Simulation summary

- WBO<sub>4</sub> (I4<sub>1</sub>/amd, no. 141), start: HSE06: DFT (HSE06) bandgap of the HSE06 calculation used as input to G0W0 1.90 eV
- Ga<sub>3</sub>Ir<sub>4</sub>As<sub>3</sub>Se<sub>6</sub> (R-3, no. 148): r2SCAN+rVV10 with the gap of HSE06, with independent particles max. principal RI (λ = 1550 nm) 4.08
- beta-platinum(II) iodide: r2SCAN's bands fitted to HSE06's (with spin-orbit coupling) band gap used in the calculation (HSE06 with spin-orbit coupling) 2.04 eV
- Al<sub>4</sub>Ge<sub>3</sub>O<sub>12</sub> (C2/m, no. 12), temperature: 300: Boltzmann equation in r2SCAN isotropic average of the lattice thermal conductivity tensor at 300 K (Boltzmann transport, r2SCAN meta-GGA) 23.23 W/m·K, lowest directional κ<sub>L</sub> at 300 K (r2SCAN) 14.3 W/m·K, max/min LTC anisotropy at 300 K (DFT-r2SCAN + BTE) 2.57, average phonon linewidth-to-frequency ratio at 300 K from the Boltzmann transport equation with r2SCAN 0.84 %, proportion of κ<sub>L</sub> due to wave-like phonon tunnelling at 300 K (Boltzmann equation, r2SCAN) 2.35 %
- Rb<sub>2</sub>BrCl<sub>5</sub> (Pmn2<sub>1</sub>, no. 31): r2SCAN+rVV10 E<sub>f</sub> -1.30 eV atom⁻¹
- CoBe<sub>8</sub>Ga (R-3m, no. 166): r2SCAN meta-GGA (remark: the magnetic order is undecided) maximum local magnetic moment 0.69 μ_B, magnetisation μ<sub>0M</sub> 0.08 T, modulus of the electron spin polarization P(E<sub>F</sub>) 26 %, ferromagnetic stabilization energy relative to the lowest competing magnetic order 2 meV per magnetic atom
- NaLiGeP<sub>2</sub> (P2/m, no. 10): r2SCAN meta-GGA calculated smallest direct gap 0.34 eV
- B<sub>7</sub>O<sub>6</sub>N<sub>3</sub> (Cm, no. 8): r2SCAN+rVV10 rigidity modulus 65 GPa, Young's modulus 157 GPa
- zirconium germanate (I4<sub>1</sub>/amd, no. 141), temperature: 300: Boltzmann equation in r2SCAN isotropic average of the lattice thermal conductivity tensor at 300 K (Boltzmann transport, r2SCAN meta-GGA) 13.83 W/m·K, lowest directional κ<sub>L</sub> at 300 K (r2SCAN) 12.9 W/m·K, max/min LTC anisotropy at 300 K (DFT-r2SCAN + BTE) 1.20, average phonon linewidth-to-frequency ratio at 300 K from the Boltzmann transport equation with r2SCAN 1.38 %, proportion of κ<sub>L</sub> due to wave-like phonon tunnelling at 300 K (Boltzmann equation, r2SCAN) 3.68 %
- Co<sub>2</sub>Pt<sub>6</sub>BeSi<sub>3</sub> (F-43m, no. 216): r2SCAN meta-GGA magnetization M 0.00 μ_B/atom
- Zn2SiS4 (I-4): G0W0 with spin-orbit coupling calculated electronic band gap 4.37 eV
- Mg<sub>3</sub>CdSb<sub>8</sub> (C222, no. 21), temperature: 300: Boltzmann equation in r2SCAN+rVV10 isotropic average of the lattice thermal conductivity tensor at 300 K (Boltzmann transport, r2SCAN meta-GGA) 2.18 W/m·K, smallest eigenvalue of the κ<sub>L</sub> tensor at 300 K (r2SCAN-BTE) 1.87 W/m·K, max/min LTC anisotropy at 300 K (DFT-r2SCAN + BTE) 1.50, average phonon linewidth-to-frequency ratio at 300 K from the Boltzmann transport equation with r2SCAN 1.34 %, proportion of κ<sub>L</sub> due to wave-like phonon tunnelling at 300 K (Boltzmann equation, r2SCAN) 3.08 %